compound	symmetry	case	method	B0 [GPa]
Al₄AgCo₂Ir	R3̄m	-	MACE-MPA-0 (machine-learned potential)	163
WZnN₂	P6₃/mmc	-	HSE06 hybrid DFT	297
Bi₂La	Cmce	-	SevenNet-l3i5 (machine-learned potential)	48
CoMn₇	R3̄m	-	r2SCAN meta-GGA	87
SnSiSe	P4/nmm	-	DFT (PBEsol)	51
CrTlCs₂F₆	Fm3̄m	-	HSEsol	41
Al₂Cu₆CoRh₃	Cm	-	SevenNet-0 (machine-learned potential)	149
PtPbO₄	P2/m	using the SnPtO₄ cell parameters	DFT (PBEsol)	205
Al₂In₂B₃N₇	Imm2	-	SevenNet-0 (machine-learned potential)	226
CuCdCa₂O₄	Cmmm	-	SevenNet-l3i5 (machine-learned potential)	106
Ti3Sn	Pm-3m	-	r2SCAN meta-GGA	121
AlNi₂B₂	Cmmm	-	DFT (PBEsol)	210
Au₃Nb	Pmmn	-	r2SCAN meta-GGA	182
HgSrBaSi	F4̄3m	-	PET-OMAD-S (machine-learned potential)	34
CdHg4S3Te2	Imm2	-	DFT (PBEsol)	51
Ni₆AgCo	P2/m	-	EAM (force field)	143